Computed values

Calculations on SrRh4Ge6 (I-42m) with r2SCAN yield an average imaginary part of the interband relative permittivity (800–2500 nm) of 15. With r2SCAN, we obtain for Ti4C3P (P63/mmc) an average imaginary part of the interband relative permittivity (800–2500 nm) of 29. With r2SCAN, we obtain for CuCoSb (P4/nmm) an average imaginary part of the interband relative permittivity (800–2500 nm) of 25. Calculations on Sn2Sc6Ge (P-62m) with r2SCAN yield an average imaginary part of the interband relative permittivity (800–2500 nm) of 18. With r2SCAN, we obtain for TiCr3Ge2C2 (P3m1) an average imaginary part of the interband relative permittivity (800–2500 nm) of 31. With r2SCAN, we obtain for RhNdGe (Pnma) an average imaginary part of the interband relative permittivity (800–2500 nm) of 32. With r2SCAN, we obtain for Ga3InPd4 (R3) an average imaginary part of the interband relative permittivity (800–2500 nm) of 30. Calculations on AlMn2 (Cmcm) with r2SCAN yield an average imaginary part of the interband relative permittivity (800–2500 nm) of 28. Calculations on Pd8Nb2Ge (Immm) with r2SCAN yield an average imaginary part of the interband relative permittivity (800–2500 nm) of 31. Calculations on NpHgBi2O8 (Cmmm) with r2SCAN yield an average imaginary part of the interband relative permittivity (800–2500 nm) of 4.3. With r2SCAN, we obtain for Pt5Co3 (P4/mmm) an average imaginary part of the interband relative permittivity (800–2500 nm) of 49. Calculations on HfAlSi (Cmcm) with r2SCAN yield an average imaginary part of the interband relative permittivity (800–2500 nm) of 30. Calculations on Ni3MgCa2As4 (P-4m2) with r2SCAN yield an average imaginary part of the interband relative permittivity (800–2500 nm) of 28. With r2SCAN, we obtain for Ti7AlN8 (Fm-3m) an average imaginary part of the interband relative permittivity (800–2500 nm) of 22. With r2SCAN, we obtain for AmAcN2 (R-3m) an average imaginary part of the interband relative permittivity (800–2500 nm) of 10. Calculations on LaPtGa6 (P4/mmm) with r2SCAN yield an average imaginary part of the interband relative permittivity (800–2500 nm) of 38. With r2SCAN, we obtain for Ag2AsS2 (C2/m) an average imaginary part of the interband relative permittivity (800–2500 nm) of 3.4. With r2SCAN, we obtain for Zr3P2 (Pnma) an average imaginary part of the interband relative permittivity (800–2500 nm) of 34. With r2SCAN, we obtain for RuMn3Ta4 (Pmmm) an average imaginary part of the interband relative permittivity (800–2500 nm) of 20. Calculations on Mg4Sb2N (I4/mmm) with r2SCAN yield an average imaginary part of the interband relative permittivity (800–2500 nm) of 16. With r2SCAN, we obtain for Pt7Zr (I4/mmm) an average imaginary part of the interband relative permittivity (800–2500 nm) of 64. Calculations on BaYb2Sb2 (P-3m1) with r2SCAN+rVV10 yield an average imaginary part of the interband relative permittivity (800–2500 nm) of 3.9. With r2SCAN, we obtain for NiAgTe (P4/nmm) an average imaginary part of the interband relative permittivity (800–2500 nm) of 13. Calculations on LuRhGe (Pnma) with r2SCAN yield an average imaginary part of the interband relative permittivity (800–2500 nm) of 29.